{"compound": "SnGe2", "space_group": "P-3m1, No. 164", "method": "AM05", "calculated band gap [eV]": 0.0}
{"compound": "RbBr", "system": "(001)-cut slab, roughly 10 Å in thickness, outermost Rb sites occupied by Cs", "method": "HSE06 hybrid DFT", "calculated band gap [eV]": 5.3}